First-principles data

| Compound | Symmetry | System | Method | Remark | Result |
|---|---|---|---|---|---|
| rutile SnO2 | P42/mnm | Al on Sn's site next to F on O's site, charge +1, spin 1/2, about Cs symmetry, nucleus: Sn with 6 O at 2.06 to 2.07 Å, 4.62 Å from the atom with the most spin | PBEsol on HSE06 geometries | - | N↑ − N↓ in the atom's Voronoi cell -0.001 electrons |
| Si-I | - | substitutional selenium dopant paired with a substitutional tellurium dopant, charge +1, spin 1/2, about C3v symmetry, nucleus: Si with 4 Si at 2.36 Å, 5.81 Å from the atom with the most spin, mean of 6 alike | HSE06 hybrid DFT | probably depends on the cell's size; sensitive to the k-mesh | N↑ − N↓ in the atom's Voronoi cell 0.007 electrons; Ns↑ − Ns↓ in the atom's PAW sphere 0.002 electrons; p-projected spin magnetization within the atom's PAW sphere 0.001 electrons |